Simulation summary

Crystal, System, Method, Remark, Core-level C 1s binding-energy shift (relative to C bonded to 3 C and Sr in gaseous Sr(C5Me5)2) [eV], Initial-state part of the C 1s shift (relative to C bonded to 3 C and Sr in gaseous Sr(C5Me5)2) [eV], Final-state (screening) part of the C 1s shift (relative to C bonded to 3 C and Sr in gaseous Sr(C5Me5)2) [eV]
α-cristobalite SiO2(101) with 4.9 Q³ silanols/nm², "C atom (in C10H16, which has no bond to the surface; bonded to 3 C; one of 4 alike) of reacted Sr(C5Me5)2 (split into C10H15Sr (on O) and C10H16 (with H from the slab, with no bond to the surface)), coverage 0.61 per nm²", r2SCAN ΔSCF on r2SCAN+rVV10 geometries, not checked against measurements; other products may be lower, 0.77, 1.03, -0.26